Simulation summary

crystal  system  functional  remark  result
nitrogen-on-oxygen substitutional defect in InGaZnO4 (amorphous, low density, 5.24 g/cm³)  O site with Zn–O = 2.00 Å and In–O = 2.04, 2.05 Å before defect formation, E_F = E_CBM, chemical potentials from ½N2 and ½O2  r2SCAN  a learned potential made the glass; not checked against measurements, and a related check on crystals missed; one site in one model  E_f (q = +1) 4.96 eV; E_f (q = -1) 3.92 eV
amorphous SiO2 with 4.1 OH/nm²  reaction O-H* + Ru(tmm)(CO)3 → O-Ru(CO)3(tmm·H)* (Ru(tmm)(CO)3 = tricarbonyl(trimethylenemethane)ruthenium) at a full inhibitor layer of pivalic acid (bound by tBuCOOH + OH* → C5H9O2* + H2O; 2.8 per nm²), less one molecule per cell,, surface cell area 1.45 nm²  r2SCAN+rVV10  not checked against measurements; an unconfirmed saddle; one patch of a glass that a learned potential made; the slab has a lower form  transition-state level, with the zero of energy at the separated reactants 0.91 eV; E_TS − E_IS, with the adsorbed state as initial state (IS) 1.63 eV; ΔE_TS = E_TS(with inhibitor) − E_TS(without inhibitor), best site on each surface 0.74 eV